Computed values

- monoclinic AgNdCl4 (C2/c): r2SCAN+rVV10 density ρ 4.29 g/cc
- (40-1)-oriented monoclinic La2BC surface (C2/m): DFT (r2SCAN) surface energy 0.75 J/m²